Interstitial H (charge 0; with a neutral H atom or a hole on O) in InGaZnO₄ quenched into the amorphous state at 270 K ps⁻¹ was studied in HSE06 on r2SCAN geometries (remark: not checked against measurements; a learned potential made the glass; such forms are almost never the stable ones; some sites aren't minima in HSE06; most sites ionize in HSE06), where its mean overall electron spin resonance rms line width due to In, Ga and H hyperfine structure across 8 sites equals 23.1 mT, its total In, Ga and H hyperfine broadening of the ESR signal (1σ), lowest of 8 sites equals 11.8 mT, its σ of the entire EPR pattern (In, Ga and H hfs), max of 8 sites equals 42.8 mT and its site-to-site variability (1σ) of the overall EPR envelope width, taken as a standard deviation, from In, Ga and H hyperfine structure (8 sites) equals 10.3 mT.